[r2SCAN+D3(BJ)-ATM] Y2PdGa (Fm-3m, cubic), (110)-oriented surface, 7.4 Å thick film: DOS within ~0.2 eV of E_F = 0.706 states/eV per atom
[DFT-r2SCAN] Sc5BiSb3Te (Cmcm, orthorhombic): volume = 25.9 Å³ per atom
[DFT-HSE06] PtNi2B (Cmcm, orthorhombic), (010)-oriented surface, 8.3 Å thick film: DOS within ~0.2 eV of E_F = 0.368 states/eV per atom
[DFT-PBEsol] ZnTiF6 (Fm-3m, cubic), neutral Zn-on-Ti antisite defect (Zn_Ti), periodic cell with 32 atoms (remark: doubtful: two programs disagree under PBEsol): calculated largest spacing between adjacent energy levels near the Fermi level = 3.586 eV
[DFT-PBEsol] AgCu9 (Cmmm, orthorhombic), neutral vacant Cu site (Va_Cu) (site 3 of 5), periodic cell with 50 atoms: DOS within ~0.4 eV of E_F = 0.287 states/eV per atom
[DFT-r2SCAN] Co2RhAg2Al5 (Amm2, orthorhombic): DOS within ~0.4 eV of E_F = 0.324 states/eV per atom
[DFT-HSE06] V4Nb2MoWTe16 (Amm2, orthorhombic) (remark: doubtful: the cells may be in different spin or electronic states, so their differences needn't come from the stated change): DOS within ~0.4 eV of E_F = 0.289 states/eV per atom, spin polarisation of the electronic states near the Fermi level = 23.46 %, maximum local spin moment = 1.678 μB
[DFT-PBEsol] MoNiCuAl (P4mm): lattice parameter a = 2.706 Å, unit-cell parameter c = 6.872 Å
[DFT-r2SCAN] Hf3TaRu4 (P4/mmm, tetragonal), Mn on the Hf site (Mn_Hf) (site 2 of 2), 1/12 substitution: lattice parameter a = 3.198 Å, unit-cell parameter c = 12.82 Å, mean distance between the dopant and its 8 nearest neighbours = 2.793 Å, ΔV/V (per-atom volumes) = -0.947 %
[r2SCAN-L] Ru6IrAg (P4/mmm, tetragonal), Pt on the Ag site (Pt_Ag), 1/4 substitution (remark: doubtful: it includes the strain energy of another functional's geometry): ΔE_sub = -2.00 eV
[DFT-r2SCAN] ZrTiPd (P4/nmm, tetragonal), (001)-oriented surface, 10.5 Å thick film: WF = 4.16 eV
[DFT-HSE06] Sn2Pb2GeSTe4 (Imm2, orthorhombic): onset of the high-absorption region (α ≥ 10/μm) = 1.224 eV, R at 589 nm = 61.13 %, real refractive index (589 nm) = 4.642, 589 nm extinction coefficient = 3.993, real refractive index (193 nm) = 1.246, 193 nm extinction coefficient = 1.748
[DFT-HSE06] perovskite ZnGeO3 (Pnma, orthorhombic), Pd on the Ge site (Pd_Ge), 1/8 substitution: ΔE_sub = 4.36 eV
[DFT-r2SCAN] BaIn2Ga (Amm2), (010) surface, 12.6 Å film: γ_surf = 0.47 J m⁻²
[DFT-HSE06] Ba3SrTa2O9 (P-3m1, trigonal), H on the O site (H_O) (6-fold site), 1/27 substitution (remark: doubtful: it includes the strain energy of another functional's geometry): ΔE_sub = 5.79 eV
[DFT-r2SCAN] stannite-type Cu2CdSiTe4, Co on the Cu site (Co_Cu), 1/8 substitution: total spin moment per cell = 2.008 μB, maximum local spin moment = 1.915 μB
[GAM] Hf2PdAg3 (P4mm, tetragonal), Au on the Pd site (Au_Pd), 1/4 substitution (remark: doubtful: it includes the strain energy of another functional's geometry): ΔE_sub = 0.62 eV
[HSE12s] MoPd2Au2 (P-3m1): DOS within ~0.2 eV of E_F = 0.625 states/eV per atom
[BLYP] SrTa4O11 (P6322) (remark: doubtful: it includes the strain energy of another functional's geometry): formation enthalpy = -3.24 eV/atom
[DFT-PBEsol] Sc4Ta2BC3 (P1, triclinic): calculated E_g = 0.00 eV
[DFT-HSE06] Ti4NbCN4 (I4/mmm), (110) surface, 8.5 Å film: WF = 2.84 eV
[DFT-HSE06] CuSiO3 (Pmma, orthorhombic), Mo on the Cu site (Mo_Cu), 1/6 substitution (remark: not the ground state): calculated electronic gap between occupied and empty levels = 0.527 eV, total spin moment per cell = 5 μB, maximum local spin moment = 2.496 μB
[DFT-PBEsol] SnSi5 (P1, triclinic), Ga on the Si site (Ga_Si) (site 8 of 10), 1/30 substitution: ΔE_sub = 0.24 eV
[PBEsol+DMFT] MnAg8 (I4/mmm, tetragonal): calculated E_g = 0.00 eV